Simulation summary

* bare Ru(0001), surface Ru atom (bonded to 9 Ru, and to C and Co of the adsorbate; level with the adsorbate-free surface's top heavy atom) beside intact adsorbed Co(CO)3(NO), coverage 0.99 per nm²: r2SCAN+rVV10 (remark: partly dissociated, with a bond stretched by over 18%) minimum Ru–Ru bond length 2.59 Å, longest Ru–Ru bond 2.77 Å, distance from surface Ru to the bonded C atom of the adsorbate 2.04 Å, distance from surface Ru to the bonded Co atom of the adsorbate 2.58 Å